Computed values

reduced-density amorphous InGaZnO$_4$ (ρ = 5.53 g cm⁻³), Zn atom (with a share of the trapped electrons; neighbours O at 1.97, 2.17 and 2.19 Å; nearest metal Zn at 2.43 Å; 3.58 Å from the defect) at interstitial H (charge -1; as a hydroxyl; nearest metals Zn at 2.6 Å, In at 2.8 Å, Ga at 2.9 Å, Ga at 2.9 Å and In at 3.1 Å); LAK ΔSCF on r²SCAN geometries (remark: not checked against measurements; a learned potential made the glass; it may ionize in a larger cell; metals trap two of the electrons, and in HSE06 such forms are almost never as stable as charge +1; without the cell's charged background, about 0.2 eV higher per unit of positive charge); Zn 2p core-level binding energy shift relative to the Zn average in the defect-free film: -0.62 eV